First-principles data

crystal & symmetry & method & remark & result & expt. \\
\hline
In2GaAlSe6 & P-6m2 & SevenNet-0+D3(BJ) (machine-learned potential) & - & elastic constant C44 19.22 GPa; ν_H 0.445; longitudinal acoustic velocity (polycrystalline average) 3.616 km s⁻¹; aggregate shear-wave velocity V_S 1.142 km s⁻¹; elastic Debye temperature θ_D 133.3 K & - \\
Ga3PAsSb & P3m1 & PET-OMat-S (machine-learned potential) & - & elastic constant C44 31.28 GPa; ν_H 0.243; estimated Vickers hardness (empirical correlation) 5.150 GPa; longitudinal acoustic velocity (polycrystalline average) 4.540 km s⁻¹; aggregate shear-wave velocity V_S 2.646 km s⁻¹; elastic Debye temperature θ_D 299.6 K & - \\
3C-Ag & - & PW91 & - & elastic constant C44 40.63 GPa; ν_H 0.367; longitudinal acoustic velocity (polycrystalline average) 3.577 km s⁻¹; aggregate shear-wave velocity V_S 1.640 km s⁻¹; elastic Debye temperature θ_D 210.6 K & C44 44 GPa (fcc, single crystal), Poisson's ratio 0.367 (isotropic), longitudinal speed of sound 3.7 km/s, transverse speed of sound 1610 m/s (298 K), Debye temperature 225 K (bulk) \\
PdCoRuSi6 & I4mm & PET-OMat-S (machine-learned potential) & - & elastic constant C44 47.22 GPa & - \\
ScAgO2 & P3m1 & MACE-MPA-0 (machine-learned potential) & doubtful: the cell is unstable against strain in DFT & elastic constant C44 7.68 GPa & - \\
PdPtFe6 & P4/mmm & PET-OMat-S (machine-learned potential) & - & elastic constant C44 69.32 GPa; ν_H 0.370; longitudinal acoustic velocity (polycrystalline average) 4.109 km s⁻¹; aggregate shear-wave velocity V_S 1.864 km s⁻¹; elastic Debye temperature θ_D 266.2 K & - \\
Pt3PdCo3 & R3 & PET-OMat-S (machine-learned potential) & - & elastic constant C44 57.15 GPa & - \\
AlB2-type HfB2 & P6/mmm & PET-OMAD-S (machine-learned potential) & - & elastic constant C44 221.1 GPa; ν_H 0.148; longitudinal acoustic velocity (polycrystalline average) 6.656 km s⁻¹; aggregate shear-wave velocity V_S 4.279 km s⁻¹; elastic Debye temperature θ_D 654.6 K & Poisson's ratio 0.12 (298 K), Debye temperature 499 K (calorimetric, low-temperature heat capacity) \\
fluorite-type Sn2Pt & - & PBE & - & elastic constant C44 21.07 GPa; ν_H 0.376; longitudinal acoustic velocity (polycrystalline average) 3.484 km s⁻¹; aggregate shear-wave velocity V_S 1.551 km s⁻¹; elastic Debye temperature θ_D 182.1 K & - \\
MnTa3S6 & P63/mcm & MACE-MPA-0 (machine-learned potential) & - & elastic constant C44 41.15 GPa; ν_H 0.115; longitudinal acoustic velocity (polycrystalline average) 4.036 km s⁻¹; aggregate shear-wave velocity V_S 2.662 km s⁻¹; elastic Debye temperature θ_D 331.6 K & - \\
Sn2InCuO6 & R3 & MACE-MPA-0 (machine-learned potential) & - & elastic constant C44 34.48 GPa; ν_H 0.320; longitudinal acoustic velocity (polycrystalline average) 5.114 km s⁻¹; aggregate shear-wave velocity V_S 2.632 km s⁻¹; elastic Debye temperature θ_D 375.2 K & - \\
Ru2TaTi & P4/mmm & PET-OMat-S (machine-learned potential) & - & elastic constant C44 82.09 GPa & - \\
GeSnN2 & R-3m & r2SCAN+rVV10 & - & elastic constant C44 63.35 GPa; ν_H 0.294; longitudinal acoustic velocity (polycrystalline average) 6.178 km s⁻¹; aggregate shear-wave velocity V_S 3.339 km s⁻¹; elastic Debye temperature θ_D 473.9 K & - \\
InAgLi2 & Fm-3m & PBEsol & - & elastic constant C44 43.56 GPa; ν_H 0.306 & - \\
RuCoNiSi6 & I4mm & MACE-MPA-0 (machine-learned potential) & - & elastic constant C44 70.69 GPa; ν_H 0.396; longitudinal acoustic velocity (polycrystalline average) 6.597 km s⁻¹; aggregate shear-wave velocity V_S 2.734 km s⁻¹; elastic Debye temperature θ_D 383.8 K & - \\
PbMg2Ba & P4/mmm & PET-MAD-S 1.6 (machine-learned potential) & - & elastic constant C44 24.85 GPa; ν_H 0.285; longitudinal acoustic velocity (polycrystalline average) 2.997 km s⁻¹; aggregate shear-wave velocity V_S 1.643 km s⁻¹; elastic Debye temperature θ_D 171.8 K & - \\